Calculated properties

crystal  symmetry  case  functional  remark  result
(110)-oriented silicon with hydrogen surface termination outside the reaction site  -  band of the rock of SiH3 bonded to Si (2 modes per cell) at the reacting site after the step Si2H6(g) → Si2H5* + H* (at two bonded surface atoms (bare Si and bare Si)), lateral cell size 1.3 nm²  DFT (PBEsol)  not checked against measurements; the product may have lower forms  IR band intensity per simulation cell (electric field along the surface normal) 9.6 km/mol
diamond (C)  -  Li_C center, q = +1, 2S = 2, with off-center relaxation of Li  HSE06 hybrid DFT  from a small supercell, whose images affect the defect strongly  d(Li–C) for the 3 closest C neighboring Li or its starting site 1.72 Å; distance r(Li–C) to the 4th nearest C (counting atoms neighbouring Li or its site before relaxation) 2.24 Å
C5H6(a) → C5H5(a) + H(a) on NiSi(111) (Ni/Si-terminated)  -  -  rev-vdW-DF2  not checked against measurements  energy change of the surface reaction, each species adsorbed on its own -0.35 eV
GaNiY  Pnma, No. 62  r2SCAN-relaxed structure, b < a < c  PBEsol + Boltzmann transport with a constant relaxation time  the same calculation in r2SCAN missed its lab check on Hall coefficients for a constant mean free path; a component's sign depends on the scattering that is assumed  low-field ordinary Hall constant at 295 K for a field applied along the a direction (positive if hole-like) -1.85 ×10⁻¹⁰ m³/C; ordinary Hall coefficient R0 at 295 K in a weak field parallel to b (negative for electron-like carriers) -5.90 ×10⁻¹⁰ m³/C; weak-field ordinary Hall constant at 295 K for a c-axis field (positive if hole-like) 0.120 ×10⁻¹⁰ m³/C; ordinary Hall coefficient R0 in the weak-field limit at 295 K, averaged over directions (negative for electron-like carriers) -2.54 ×10⁻¹⁰ m³/C
amorphous SiO2 film surface with an areal OH density of 4.1/nm²  -  reaction O-H* + MoO2Cl2 → O-MoO2Cl* + HCl at a full inhibitor layer of acetic acid (bound by AcOH + OH* → C2H3O2* + H2O; 3.4 per nm²), less one molecule per cell,, lateral cell area: 1.45 nm²  r2SCAN+rVV10  not checked against measurements; an unconfirmed saddle; one patch of a glass that a learned potential made; the slab has a lower form  transition-state energy relative to the separated reactants -0.10 eV; transition-state energy relative to the adsorbed state 0.73 eV
reaction Ni(iPr-dad)2* → Ni(CH3CH(CH3)NCHCHNC(CH3)CH3)(iPr-dad)* + H* on Al/Ni-terminated NiAl(110)  -  iPr-dad: 1,4-diisopropyl-1,4-diazabutadiene  RPBE//rev-vdW-DF2  the reactant is unbound in this method, so this means little  Ea from the adsorbed reactant 0.99 eV
glassy InGaZnO4  -  O atom (bonded to 2 Ga and 1 Zn; 3.57 Å from the defect) at interstitial H (charge -1; as a hydroxyl; nearest metals Zn at 2.5 Å, Ga at 2.7 Å, Zn at 2.7 Å, In at 2.8 Å and Zn at 2.8 Å)  r2SCAN meta-GGA  such values missed their lab check; a learned potential made the glass; metals trap two of the electrons, and in HSE06 such forms are almost never as stable as charge +1; includes a lasting rearrangement of the glass  C_Q(¹⁷O) 4.74 MHz; η (EFG) 0.51
stepped (000-1) surface of 4H-SiC (bilayer step height), all other surface sites capped by H  -  reaction H2O(g) → OH* + H* (dissociative adsorption; OH goes to the Si atom and H to the C atom) at an atom of a step's edge and a top atom bonded to it (bare Si and bare C), 2.62 nm² slab cell  transition-state theory on rev-vdW-DF2//r2SCAN+rVV10  r2SCAN+rVV10 missed its lab check on barriers  log10(rate/s⁻¹) per free site from the gas at 1 Torr, 1100 °C 4.7; log10(rate/s⁻¹) per free site from the gas at 1 Torr, 1350 °C 4.4; log10(rate/s⁻¹) per free site from the gas at 1 Torr, 1600 °C 4.2
Mg2Cu  Fddd  r2SCAN structure, axes a < b < c  HSE06 + Boltzmann transport with a constant mean free path  not checked against measurements  orbital contribution to the transverse MR ratio (3-axis avg., B·λ = 100 T·nm) 4.3 %; orbital contribution to the transverse MR ratio (3-axis avg., B·λ = 1000 T·nm) 87 %; longitudinal orbital MR (three-axis average, field × mean free path = 100 T nm) 2.1 %; longitudinal orbital MR (three-axis average, field × mean free path = 1000 T nm) 32 %
gaseous cyclo[CH(CH3)CH2CH2CH2CH2CH2]  -  10 Pa in 100 Pa of N2  unimolecular rate theory on CCSD(T)//PBE0-D3(BJ)  the same calculation in ωB97M-V missed its lab check on main-group rates; faster routes may be missing  log₁₀ k_uni,tot (s⁻¹), upper bound for one-step decomposition at T = 100 °C -32.6; log₁₀ k_uni,tot (s⁻¹), upper bound for one-step decomposition at T = 200 °C -21.6; log₁₀ k_uni,tot (s⁻¹), upper bound for one-step decomposition at T = 300 °C -14.4; log₁₀ k_uni,tot (s⁻¹), upper bound for one-step decomposition at T = 400 °C -9.4; temperature giving an upper bound of 0.01 s⁻¹ on the total first-order rate constant for one-step unimolecular decomposition 630 °C
gaseous GeI4⁻  -  doublet, anion of: germanium tetraiodide  ωB97X-D3(BJ)  -  distance between the central Ge atom and a coordinating I atom 2.634 Å; smallest I–Ge–I valence angle 109 °; largest angle subtended at Ge by two I atoms 110 °
glassy Ga2O3  -  O atom (bonded to 3 Ga at 1.82 to 1.93 Å), no defects, quench #4  HSE06 on r2SCAN geometries  such values missed their lab check; a learned potential made the glass  C_Q(¹⁷O) 4.10 MHz
(Be, H) co-doped anatase TiO2 (1 Be_Ti + 2 H_i in 8 f.u.)  -  energetically preferred among sampled configurations, mechanically free, P1 structure, axes a ≤ b of the anatase parent cell  DFT (PBEsol)  not checked against measurements  a-axis lattice constant 3.648 Å; unit-cell edge length b 3.821 Å; cell parameter along the c axis 9.668 Å; Vf.u. 33.67 Å3; max(abs(α − 90°), abs(β − 90°), abs(γ − 90°)) 1.9 °
thermal ALD of Ni2Si on Ni-terminated δ-Ni2Si(100) (axes b < a < c) from Ni(dmap)2, then SiHCl3, then H2  -  doses: 10 Pa for 2 s then 100 Pa for 10 s then 100 Pa for 10 s, with 5 s purges, dmap: 1-dimethylamino-2-propoxide  a mean-field microkinetic model on optB88-vdW//rev-vdW-DF2 (worse than guessing on published processes)  this model missed its lab check; growth from the precursor alone may be false; the model has no sink for the precursor's carbon, so any that stays limits growth; some by-products' volatility is assumed; self-limited growth; the amount may depend on the film's assumed reach  net areal density of Ni atoms added per cycle at 300 °C 13 atoms/nm²; net areal density of Si atoms added per cycle at 300 °C 6.5 atoms/nm²; net areal density of Ni atoms added per cycle at 400 °C 9.7 atoms/nm²; net areal density of Si atoms added per cycle at 400 °C 4.8 atoms/nm²
Nd-doped rocksalt GaN with 4.17% of the cation sites substituted  -  zero stress, one Ga46Nd2N48 special quasirandom structure (SQS)  r2SCAN+rVV10  -  average effective coordination number of Ga 5.8; mean bond length of gallium atoms 2.114 Å; average effective coordination number of Nd 6.0; mean bond length of neodymium atoms 2.338 Å; average effective coordination number of N 5.8; mean bond length of nitrogen atoms 2.119 Å
the Cu vacancy on Al-terminated D513 Cu2Al3(0001)  -  top atoms shifted to the lowest form found in the cut's own cell  r2SCAN meta-GGA  not checked against measurements; its lowest form is Al vacancy plus Al on Cu's site; this form of the face wouldn't be stable in equilibrium  ΔEf^eff vs. stoichiometric bulk at 300 °C 0.64 eV
adsorbed tantalum cluster of 3 atoms on single-layer MoS2  -  lowest-lying isomer found, unreacted with the support  rev-vdW-DF2  the same calculation in r2SCAN+rVV10 missed its lab check; rests on an intact structure that is metastable against reacting with the surface  island binding energy per atom with respect to well-separated adatoms (> 0 if bound) 2.04 eV; formation energy per metal atom (reference: bulk metal) 3.09 eV; binding energy per atom relative to free atoms (positive = bound) 5.17 eV
CH3CH2CH2CH2 on Si-terminated C54-TiSi2(111)  -  -  r2SCAN+rVV10//rev-vdW-DF2  the same calculation in rev-vdW-DF2 missed its lab check  formation energy relative to CH4(g) and H2(g) 2.24 eV
the third transition state in the aqueous cleavage of the Si-Ge bond of SiH(GeH3)(SiH3)-GeH3 (a cluster model of SiGe) by HF2⁻  -  3 further explicit waters, etchant at 1 mol/L, associative path; at this point: 2 H transfers  B3LYP-D4/C-PCM  -  Si-Ge bond distance (bond to the leaving group) 3.941 Å; magnitude of the imaginary vibrational frequency 912 1/cm
a-InGaZnO (In:Ga:Zn = 3:1:2)  -  O atom (bonded to 2 In and 1 Ga at 1.85 to 2.07 Å), no defects, quench #1  r2SCAN meta-GGA  such values missed their lab check; a learned potential made the glass  C_Q(¹⁷O) 3.11 MHz; η (EFG) 0.54
the reaction Rh(CH3)Cl2* → RhCl2* + CH3* on Rh(111)  -  -  harmonic transition-state theory on optB88-vdW//rev-vdW-DF2  the same calculation in rev-vdW-DF2 missed its lab check on barriers  log₁₀ of the forward rate constant kf (s⁻¹) at 200 °C 9.0; log₁₀ of the forward rate constant kf (s⁻¹) at 300 °C 9.5; log₁₀ of the forward rate constant kf (s⁻¹) at 400 °C 9.9; log10 kb (s⁻¹ per site, unit coverages) at 300 °C 8.7
zircon (ZrSiO4)  -  Vac_O-Vac_O pair, most favourable atomic arrangement for each defect charge  HSE06 hybrid DFT  the supercell may bias an open shell's anisotropy; its two charges lie on unlike sites or axes; not checked against measurements  Fermi level above EV at which the stable charge state changes between +4 and +1, for a hydrostatic volume change of -1.5% 3.345 eV; Fermi level above EV at which the stable charge state changes between +4 and +1, for a hydrostatic volume change of +1.5% 3.461 eV; (+4/+1) charge transition level above the VBM at -2% biaxial strain in the (001) plane 3.339 eV; (+4/+1) charge transition level above the VBM at +2% biaxial strain in the (001) plane 3.456 eV; thermodynamic transition level (+4/+1) relative to the valence band maximum, uniaxial stress along [100] giving -1% strain, energetically preferred orientation 3.382 eV; thermodynamic transition level (+4/+1) relative to the valence band maximum, uniaxial stress along [100] giving +1% strain, energetically preferred orientation 3.406 eV
the gas-phase dissociative electron attachment e⁻ + ZnH(OtBu) → Zn(OtBu) + H⁻  -  -  r2SCAN-D4//ωB97X-D3(BJ)  not checked against measurements  thermochemical threshold Eth(0 K) 2.68 eV
bare TiN(100) surface  -  reaction MoO2Cl2 → MoO2Cl* + Cl* at a full inhibitor layer of 3-hexyne (bound by hexyne → C6H9* + ½ H2; 2.8 per nm²), less one molecule per cell,, lateral cell area: 1.78 nm²  r2SCAN+rVV10  -  atoms-in-molecules (AIM) charge of the reacting Ti atom at the transition state 1.89 e; atoms-in-molecules (AIM) charge of the reacting Mo atom at the transition state 1.59 e; atoms-in-molecules (AIM) charge of the reacting Cl atom at the transition state -0.70 e
SiH3N(CH3)2 adsorbed on Si-terminated hexagonal MoSi2(10-11)  -  -  r2SCAN+rVV10//rev-vdW-DF2  the same calculation in rev-vdW-DF2 missed its lab check  energy of adsorption (negative = exothermic) -0.74 eV; formation energy w.r.t. CH4(g) + NH3(g) + SiH4(g) + H2(g) 1.11 eV
the Σ3 (11-1)/(-1-15)[1-10] asymmetric tilt grain boundary in fcc Ag  -  -  RPBE  not checked against measurements; a lower structure may exist; may depend on the cell's size; the boundary is a wide layer  work of separation of the interface 0.88 J m⁻²
AlN with dual cation substitution by Mg (25%) and Ta (12.5%) in the layered-hexagonal (h-BN-type) phase, layers held planar  -  epitaxially strained to the (0001) plane of the wurtzite phase at +3% biaxial strain, single Al30Mg12Ta6N48 SQS  r2SCAN+rVV10  -  V per cation 20.59 Å3; lattice parameter ratio c/a 1.306; σin-plane, mean (+ tensile, − compressive) -10.9 GPa
a single Fe adatom on Ni(111)  -  -  RPBE  -  shortest interatomic distance to Ni at the top of the lowest hopping barrier 2.23 Å; hTS of the easiest hop (zero at the clean surface's outermost atom) 1.75 Å; Bader partial charge at the lowest-barrier hop's transition state 0.36 e; abs(μ_spin) on the adatom (Hirshfeld, easiest-hop saddle) 3.39 Bohr magnetons
gas-phase reaction CH3CH(CH3)NCCH2 → CH3CHCH2 + CH2CNH  -  -  transition-state theory on ωB97M-V with Lindemann falloff  this method missed its lab check on main-group rates  log10 k (s⁻¹) at 300 °C in 100 Pa N2 -11.4
CH3C(CH2)CH2(a) → CH3C(CH)CH2(a) + H(a) on the Mo(321) facet  -  -  optB88-vdW//rev-vdW-DF2  the same calculation in rev-vdW-DF2 missed its lab check  Ea from the adsorbed reactant 0.97 eV
single Ir atom on freestanding pristine monolayer 1H-WSe2  -  at its adsorption site  r2SCAN+rVV10  -  net atomic charge of Ir from Bader analysis -0.12 e; Hirshfeld moment on Ir 0.62 Bohr magnetons; total magnetisation 1 Bohr magnetons; minimum Ir–Se distance 2.34 Å; minimum Ir–W distance 2.70 Å
β-Si3N4  -  N_Si center, charge 0, C1 symmetry, local vibrational mode: the highest of 3 found about its light atoms, mostly of atoms other than the defect's N, in a phonon gap  r2SCAN meta-GGA  further local modes may be missing  E_kin(atom)/E_kin(mode) for N at 1.46 Å from the defect N (larger ratio of 2 such atoms) 0.13; fraction of the mode's kinetic energy on an N atom 1.46 Å from the defect N (smaller fraction of 2 such atoms) 0.13; mode kinetic energy fraction on N at 1.44 Å from the defect's N 0.10; modal KE fraction (nearby N, higher value of 2) 0.07; fraction of the mode's kinetic energy on a nearby N atom (smaller contribution of 2 such atoms) 0.05; fractional contribution to the mode kinetic energy from a Si atom in the neighbourhood of the defect 0.03